Simulation summary

crystal & space group & functional & result \\
\hline
C15 Laves phase Rh2Ce & - & r2SCAN & interband imaginary permittivity ε″ at 0.5 eV 74; interband imaginary permittivity ε″ at 0.75 eV 70; interband imaginary permittivity ε″ at 1 eV 53; interband imaginary permittivity ε″ at 1.25 eV 68; interband imaginary permittivity ε″ at 1.5 eV 52; interband imaginary permittivity ε″ at 2 eV 29 \\
Zn2Pd4MgGe & P4/mmm & r2SCAN & interband imaginary permittivity ε″ at 3 eV 7.5; interband imaginary permittivity ε″ at 5 eV 7.2 \\
Rh2MoTi3 & P4/mmm & r2SCAN & interband imaginary permittivity ε″ at 3 eV 19; interband imaginary permittivity ε″ at 5 eV 13 \\
Zn2Zr3Y2 & R3m & r2SCAN & interband imaginary permittivity ε″ at 0.5 eV 78; interband imaginary permittivity ε″ at 0.75 eV 56; interband imaginary permittivity ε″ at 1 eV 43; interband imaginary permittivity ε″ at 1.25 eV 30; interband imaginary permittivity ε″ at 1.5 eV 31; interband imaginary permittivity ε″ at 2 eV 26 \\
Mn & Cmcm & r2SCAN & interband imaginary permittivity ε″ at 3 eV 10; interband imaginary permittivity ε″ at 5 eV 10 \\
GaFe2MoN & P4/mmm & r2SCAN & interband imaginary permittivity ε″ at 3 eV 17; interband imaginary permittivity ε″ at 5 eV 9.8 \\
Zr4BS3 & Cmmm & r2SCAN & interband imaginary permittivity ε″ at 3 eV 8.6; interband imaginary permittivity ε″ at 5 eV 9.1 \\
Bi2Ga2Au3 & C2/m & r2SCAN & interband imaginary permittivity ε″ at 3 eV 13; interband imaginary permittivity ε″ at 5 eV 5.2 \\